{"formula": "Th2AuGe3", "sg": "Imm2", "case": "(112) surface", "xc": "r²SCAN+rVV10", "surface energy [J/m²]": 1.1}
{"formula": "(111)-oriented cubic Ni2HfGa surface", "sg": "No. 225", "case": "spin polarisation off", "xc": "r2SCAN", "surface energy [J/m²]": 2.1}
{"formula": "(0001)-oriented rhombohedral CdI2 surface", "sg": "No. 166", "xc": "r²SCAN+rVV10", "surface energy [J/m²]": 0.1}
{"formula": "ZrOs", "sg": "Pm-3m", "case": "(100) surface", "xc": "PBE", "surface energy [J/m²]": 2.5}
{"formula": "(0001)-oriented trigonal NaLu3C surface", "sg": "No. 164", "xc": "r²SCAN+rVV10", "surface energy [J/m²]": 0.6}
{"formula": "(001)-oriented orthorhombic Cs2Lu6In9 surface", "sg": "No. 65", "xc": "PBE", "surface energy [J/m²]": 0.2}
{"formula": "(001)-oriented tetragonal Hf2Re surface", "sg": "No. 139", "xc": "PBE", "surface energy [J/m²]": 1.3}
{"formula": "TiS", "sg": "P-6m2", "case": "(11-20) surface", "xc": "r2SCAN", "surface energy [J/m²]": 1.8}
{"formula": "LaMo3B3", "sg": "Pm-3n", "case": "(211) surface", "xc": "r2SCAN", "surface energy [J/m²]": 1.2}
{"formula": "(111)-oriented antifluorite Mg2C surface", "xc": "r²SCAN+rVV10", "surface energy [J/m²]": 1.1}
{"formula": "(010)-oriented monoclinic Be4P6N12S surface", "sg": "No. 8", "case": "same facet, different termination", "xc": "r2SCAN", "surface energy [J/m²]": 1.6}
{"formula": "SrPtP", "sg": "P63/mmc", "case": "(10-12) surface", "xc": "r2SCAN", "surface energy [J/m²]": 0.8}
{"formula": "(0001)-oriented trigonal CaAu12Pb3Bi2 surface", "sg": "No. 156", "case": "same facet, different termination", "xc": "r2SCAN", "surface energy [J/m²]": 0.7}
{"formula": "(310)-oriented tetragonal Cs4LiSiO4 surface", "sg": "No. 82", "xc": "PBE", "remark": "perhaps lowered by a distortion", "surface energy [J/m²]": 0.0}
{"formula": "(10-13)-oriented hexagonal BaAgSb surface", "sg": "No. 194", "xc": "r2SCAN", "remark": "perhaps lowered by a distortion", "surface energy [J/m²]": 0.7}
{"formula": "(11-20)-oriented hexagonal CsPt surface", "sg": "No. 194", "xc": "PBE", "remark": "perhaps lowered by a distortion", "surface energy [J/m²]": 0.3}